Calculated properties

RPBE on r²SCAN+rVV10 geometries predicts that one Co atom on free-standing graphene with a single C vacancy, at 6% biaxial tension (remark: not checked against measurements; leaving the opening costs more) has a barrier to pass through the sheet from where it lands of 1.17 eV.